When Ag2AlInSe4 (space group I-4) is calculated with r2SCAN+rVV10, the density ρ is 5.39 g cm⁻³, the E_compound − E_competing phases is 1 meV atom⁻¹ and the atomization energy per atom is 3.54 eV per atom.
When the (010) surface plane of Au5NbPd6 (space group Cmmm) is calculated with RPBE, the E_vac − EF is 4.75 eV.